Computed values

Calculations on AlLaS₃ in R3̄c (under uniaxial strain of -1.5% in the [11̄00] direction) with PBEsol yield a strain energy of 0.832 meV/atom and a σ_uniaxial (tensile > 0) of -0.973 GPa.